{"formula": "amorphous InGaZnO4", "case": "Ga atom (bonded to 5 O; 3.81 Å from the defect) at interstitial H (charge +1; as a hydroxyl; nearest metals Zn at 2.5 Å, Zn at 2.5 Å, In at 2.6 Å, In at 2.8 Å and In at 3.1 Å)", "xc": "LAK on r2SCAN geometries", "remark": "such values missed their lab check; a learned potential made the glass; includes a lasting rearrangement of the glass", "quadrupole coupling C_Q of ⁷¹Ga [MHz]": -13.1}
{"formula": "amorphous Ga2O3", "case": "Ga atom (bonded to 4 O; to 5 O without the defect; 2.11 Å from the defect) at an O vacancy (charge +2; the missing O was bonded to 3 Ga; nearest metals Ga at 1.9 Å, Ga at 2.1 Å, Ga at 2.3 Å, Ga at 3.0 Å and Ga at 3.1 Å)", "xc": "HSE06 on r2SCAN geometries", "remark": "such values missed their lab check; a learned potential made the glass; includes a lasting rearrangement of the glass", "quadrupole coupling C_Q of ⁷¹Ga [MHz]": 17.6}
{"formula": "amorphous oxide with a metal composition of In:Ga:Zn = 1:2:1", "case": "Ga atom (bonded to 4 O; 2.83 Å from the defect) at interstitial H (charge -1; as a hydroxyl; nearest metals Ga at 2.5 Å, Ga at 2.6 Å, Zn at 2.6 Å, In at 2.8 Å and Ga at 2.8 Å)", "xc": "LAK on r2SCAN geometries", "remark": "such values missed their lab check; a learned potential made the glass; it may ionize in a larger cell; metals trap two of the electrons, and in HSE06 such forms are almost never as stable as charge +1", "quadrupole coupling C_Q of ⁷¹Ga [MHz]": 22.3}